DFT results

compound	space group	theory	states at the Fermi level [per eV per atom]
monoclinic Sr4Ir3C5 (strontium iridium carbide)	C2/m	DFT (r2SCAN)	0.38